Formula; Symmetry; Case; Theory; Remark; Formation enthalpy [eV]
fluorite-type BaF2; -; neutral Li interstitial defect, 24-atom cell, Ba-rich; PBEsol+D3; doubtful: it includes the strain energy of another functional's geometry; 1.98
Ga4SeS3; P3m1; neutral S vacancy (site 1 of 3), under -0.8% of biaxial strain in the (0001) plane, 32-atom cell, from the pure elements; GGA-PBE; doubtful: it includes the strain energy of another functional's geometry; 2.80
In5AlAs6; Cm, No. 8; neutral As-on-In antisite (site 1 of 5), 36-atom cell, from the pure elements; GGA-PBEsol; -; 1.64
PbPd2As2; P4/nmm, No. 129; neutral Pb-on-Pd antisite (5-fold site), 30-atom cell, from the pure elements; GGA-PBE; -; 1.51
Zr2CS MAX phase; P6_3/mmc, No. 194; neutral S vacancy defect, 32-atom cell, from the pure elements; PET-MAD-S 1.6 (machine-learned potential); -; 4.37
Al6GaBP8; I-4m2, No. 119; neutral Al-on-P antisite (next to 1 B), 32-atom cell, from the pure elements; MACE-MPA-0 (machine-learned potential); -; 1.98
Ga2AlP2As; P3m1, No. 156; neutral P-on-Al antisite, 24-atom cell, from the pure elements; LAK; doubtful: it includes the strain energy of another functional's geometry; 3.39
Nb2AsP; Imm2; neutral P vacancy, 36-atom cell, from the pure elements; PET-OMat-S (machine-learned potential); -; 4.11
MgGa3; P6_3/mmc, No. 194; neutral Mg-on-Ga antisite, 24-atom cell, Mg-rich; BLYP; doubtful: it includes the strain energy of another functional's geometry; -0.33
1T-TiTe2; -; neutral Te vacancy defect, 27-atom cell, Te-rich; PET-OMat-S (machine-learned potential); doubtful: it includes the strain energy of another functional's geometry; 1.70
Hf2GeSiTe2; P-4m2, No. 115; neutral Ge-on-Si antisite, 24-atom cell, from the pure elements; GGA-PBEsol; -; 0.09
Ga2AlAs3; Cm, No. 8; neutral Al-on-Ga antisite, 30-atom cell, from the pure elements; r²SCAN; -; -0.34
R8 Si; R-3; neutral Si vacancy (site 2 of 2), 32-atom cell, from the pure elements; WC; -; 2.44
W2SSe3; P3m1; neutral S vacancy, 24-atom cell, from the pure elements; rev-vdW-DF2; doubtful: it includes the strain energy of another functional's geometry; 3.68
1T-PtSSe; -; neutral S-on-Se antisite, 27-atom cell, from the pure elements; PBE+D3(BJ); -; -0.13
ordered Ge0.75Si0.25; P3m1, No. 156; neutral Ge vacancy defect (site 4 of 9), 36-atom cell, Ge-rich; GGA-PBEsol; doubtful: it includes the strain energy of another functional's geometry; 2.50
α-LiH2N; I-4; neutral H vacancy (site 1 of 2), 64-atom cell, from the pure elements; GGA-PBEsol; -; 2.61
alpha-PbO2-type SnO2; Pbcn; neutral Sn interstitial, 48-atom cell, O-rich; BLYP; doubtful: it includes the strain energy of another functional's geometry; 13.13
Ge3C; P3m1, No. 156; neutral H interstitial defect, 36-atom cell, Ge-rich; SCAN; doubtful: it includes the strain energy of another functional's geometry; 0.13
InBP2; R3m, No. 160; neutral H interstitial defect, 28-atom cell, from the pure elements; GGA-PBEsol; -; -0.27
Pb5CdTe6; P-1, No. 2; neutral Te-on-Pb antisite (site 2 of 3), 24-atom cell, from the pure elements; GGA-PBE; -; 1.24
ordered Si0.5Ge0.5; I-4m2, No. 119; neutral Ge vacancy defect (next to 2 Ge and 2 Si), under -0.8% of biaxial strain in the (001) plane, 30-atom cell, Ge-rich; GGA-PBE; doubtful: it includes the strain energy of another functional's geometry; 2.36
TaMo7N8; P3m1, No. 156; neutral N vacancy defect (site 4 of 4), 32-atom cell, from the pure elements; PET-MAD-S 1.6 (machine-learned potential); -; 2.19
InGaAlAs3; Imm2; neutral In-on-Ga antisite, 30-atom cell, from the pure elements; LDA; doubtful: it includes the strain energy of another functional's geometry; -0.06